Computed values

With LDA, we obtain for ordered Si0.5Ge0.375Sn0.125 (P3m1) an average DOS within approximately ±0.4 eV of the Fermi level of 0.096 states/eV per atom.